Nb2BN (Cmcm) by r2SCAN => superconducting gap Δ 0.52 meV, relative variation of the superconducting energy gap Δ 230 %, London penetration depth λ$_{L}$ 52 nm, ξ 150 nm, phonon-enhanced Sommerfeld coefficient 4.2 mJ/(K² mol of formula units), spin-summed Fermi-level DOS 0.28 per eV per atom